Relaxed structures from a DFT study of the reaction CH2N* → HCN* + H* on Si-terminated Mo3Si(110) precovered with 11.8 N per nm²

They can include metastable forms and reference structures, such as a clean host or a free molecule. Learned potentials proposed many of the starting structures, and made any amorphous part.

A slab (Mo48N16Si24), relaxed in rev-vdW-DF2 with the first 32 atoms held:
88
Lattice="11.9807 0 0 -3.9936 11.2955 0 0 0 25" pbc="T T F"
Si 5.99 0 6
Si 9.984 1.412 6
Si 1.997 2.824 6
Si 5.99 4.236 6
Si -1.997 5.648 6
Si 1.997 7.06 6
Si 5.99 8.472 6
Si -1.997 9.884 6
Mo 0.499 0.706 6.865
Mo 3.494 0.706 6.865
Mo -0.499 3.53 6.865
Mo 8.486 3.53 6.865
Mo 4.493 6.354 6.865
Mo 7.488 6.354 6.865
Mo 0.499 9.178 6.865
Mo 3.494 9.178 6.865
Mo 7.987 0.706 7.729
Mo 5.99 2.118 7.729
Mo 3.994 3.53 7.729
Mo 1.997 4.942 7.729
Mo 0 6.354 7.729
Mo -1.997 7.766 7.729
Mo 7.987 9.178 7.729
Mo 5.99 10.589 7.729
Mo 1.498 2.118 8.594
Mo 10.483 2.118 8.594
Mo 6.489 4.942 8.594
Mo 9.485 4.942 8.594
Mo 2.496 7.766 8.594
Mo 5.491 7.766 8.594
Mo -1.498 10.589 8.594
Mo 1.498 10.589 8.594
Si 4.003 1.446 9.419
Si 7.986 2.769 9.4
Si 3.926 5.644 9.44
Si 7.983 7.076 9.443
Si 4.035 9.9 9.39
Si 7.955 11.259 9.429
Si -0.013 4.313 9.491
Si -0.016 8.458 9.491
Mo 6.56 0.745 10.315
Mo 5.5 3.454 10.327
Mo 9.486 0.603 10.398
Mo 2.569 3.55 10.421
Mo -1.481 6.434 10.383
Mo -2.52 9.107 10.393
Mo 1.463 6.268 10.532
Mo 6.593 9.161 10.609
Mo 1.943 0.742 10.989
Mo -0.079 2.227 11.031
Mo 7.93 4.888 11.023
Mo 5.932 6.255 11.013
Mo 4.04 7.858 11.018
Mo 1.983 9.208 11.031
Mo 9.792 3.436 11.107
Mo 0.018 10.751 11.061
N 8.205 9.214 12.016
Mo 4.49 2.158 12.091
Mo 3.575 5.164 12.097
Mo 4.345 10.518 12.13
Mo 7.401 2.132 12.169
Mo 8.432 7.271 12.263
Mo 7.63 11.064 12.345
N -1.584 6.606 12.442
N 5.306 8.799 12.41
Mo -0.267 5.097 12.464
Mo -0.52 8.306 12.506
N 1.642 5.885 12.674
Si 1.615 2.354 12.945
N 2.981 3.366 12.881
Si 2.407 7.449 12.87
Si 6.412 4.533 13.05
N 5.309 5.888 13.134
Si 1.859 10.653 13.091
N 4.388 0.257 13.223
N 1.548 0.616 13.249
N 0.06 3.067 13.249
N 8.015 5.337 13.199
N 1.438 8.886 13.213
Si 10.647 1.961 13.276
N 9.182 2.825 13.253
Si 6.133 7.511 13.318
Si -1.16 10.792 13.312
N 7.329 0.172 13.447
N 6.018 2.924 13.455
Si 9.517 4.523 13.578
N 10.709 0.346 13.82
N -1.307 9.201 13.889
